First-principles data

Calculations on ordered AlP0.5Sb0.5 in P-4m2, No. 115 (ε_biax = -1% in the (110) plane) with DFT-r2SCAN yield a cell length a of 4.110 Å, a lattice parameter c of 5.780 Å, a mass per unit volume of 3.515 g/cm³, an average distance from each atom to its closest neighbor of 2.468 Å, a shortest P–X distance (X in the first shell) of 2.421 Å and a maximum distance from P to its first-shell neighbors of 2.421 Å.
With DFT-HSE06, we obtain for AlIrNb6 in Pm-3, No. 200 a Hill-averaged Poisson ratio of 0.292, a longitudinal sound speed in the polycrystalline material of 6.025 km s⁻¹, an aggregate shear-wave velocity V_S of 3.268 km s⁻¹ and a Θ_D (elastic) of 422.4 K.
Calculations on AgCu in I4_1/amd, No. 141 with DFT-HSE06 yield a computed band-gap energy of 0.00 eV.
Calculations on BiCl6InNa2 in R3, No. 146 with DFT-PBEsol yield a harmonic mean of the directional hole effective masses of 1.159 m0, a G_VRH of 5.69 GPa, a Young's modulus E in the Hill approximation of 15.47 GPa, an elastic constant C11 of 26.16 GPa and an elastic constant C12 of 16.71 GPa.
Calculations on Ge2PbSnTe6 in P312, No. 149 (ε_biax = -0.5% in the (0001) plane) with DFT (LDA) yield a N(E) within ~0.2 eV of E_F of 0.368 states/eV per atom, a strain energy of 0.290 meV atom⁻¹ and a mean biaxial stress (tension positive) of -0.345 GPa.
With r²SCAN+rVV10, we obtain for In2O11Si4 in P-1, No. 2 (remark: doubtful) a harmonic mean of the directional hole effective masses of 6.490 m0.
Calculations on C3Sc5Zr in Cm, No. 8 with PET-OMat-S (machine-learned potential) yield an atomic volume of 17.7 Å^3/atom.
With r²SCAN+SOC, we obtain for Ti3Co2Ir3 in P-62m an atomic volume of 13.7 Å^3/atom.